Computed values

| Crystal | Symmetry | Theory | Result |
|---|---|---|---|
| SrRu₂Ga₃ | P6/mmm | LDA | electronic DOS in a window of about ±0.2 eV centered on the Fermi energy 0.799 states/eV per atom |
| Hf₂CSb | P6₃/mmc | LAK | mean atomic volume 17.7 A^3/atom |
| YPdAs | P63mc | MACE-MPA-0 (machine-learned potential) | elastic stiffness c44 44.35 GPa; Hill-averaged Poisson ratio 0.330; longitudinal sound velocity v_l (polycrystalline) 4.603 km s⁻¹; v_t (polycrystal) 2.320 km s⁻¹; Θ_D (elastic) 284.7 K |
| GeSi₄C₅ | I4̄m2 | r2SCAN | crystal density 3.826 g/cm3; average nearest-neighbor distance ⟨d_NN⟩ 1.897 Å; unit-cell edge length a 3.111 Å; lattice constant c 21.98 Å; ⟨d_NN⟩ (Ge site, 4-fold coordination) 1.955 Å |